DFT-r2SCAN run on rhombohedral Cu2ScAlO4 (R-3m, #166), superlattice with 2/2 periodicity finished: density = 4.805 g/cm³, mean distance to the nearest neighbour = 1.889 Å, lattice constant a = 3.031 Å, lattice constant c = 68.54 Å, mean distance from Al to its 6 nearest neighbours = 1.974 Å, mean distance from Sc to its 6 nearest neighbours = 2.070 Å
DFT-r2SCAN run on TlKCdO2 (I4mm) finished: hole mass (harmonic mean over directions) = 0.599 m_e